Computed values

crystal & symmetry & method & direct absorption edge (α = 1 μm⁻¹) [eV] & calculated absorption onset relative to the band gap [eV] & direct absorption edge (α = 10 μm⁻¹) [eV] & coefficient of direct absorption for 589 nm light [per μm] & ideal solar cell efficiency for a 0.5 μm thick absorber with direct absorption only [%] \\
\hline
GaCs$_{2}$BSe$_{4}$ & No. 5 & r2SCAN+rVV10 shifted to the HSE06 gap & 3.70 & 0.38 & 4.49 & 0.00 & 0.6 \\
YCa$_{2}$SbO$_{6}$ & No. 146 & r2SCAN shifted to the HSE06 gap & 5.91 & 0.28 & 6.27 & 0.00 & 0.0 \\
BiCaSrSbO$_{6}$ & No. 16 & r2SCAN shifted to the HSE06 gap + SOC & 3.47 & 0.64 & 3.73 & 0.00 & 1.1 \\
LiBiGe2O6 & C2/c & r2SCAN shifted to the HSE06 gap + SOC & 3.91 & 0.15 & 4.28 & 0.00 & 0.1 \\
Li4SrBr6 & Cmcm & r2SCAN shifted to the HSE06 gap & 5.97 & 0.31 & 6.48 & 0.00 & 0.0 \\
lead zirconate titanate 50/50 (Pb$_{2}$ZrTiO$_{6}$) & No. 99 & r2SCAN shifted to the HSE06 gap & 4.14 & 1.12 & 4.54 & 0.00 & 0.2 \\
C$_{10}$H$_{8}$CoN$_{14}$ & No. 15 & r2SCAN+rVV10 shifted to the HSE06 gap & 3.89 & 0.42 & 3.93 & 0.00 & 0.3 \\
NpRbI$_{4}$ & No. 2 & r2SCAN+rVV10 shifted to the HSE06 gap & 2.81 & 0.08 & 3.96 & 0.00 & 6.4 \\